Compound  System  Functional  Single-axis instantaneous local moment (frontier-band DMFT) [Bohr magnetons]
defect chalcopyrite manganese thiogallate  bands: r2scan, kelvin: 600  r2SCAN+DMFT on the frontier bands at 600 K  4.99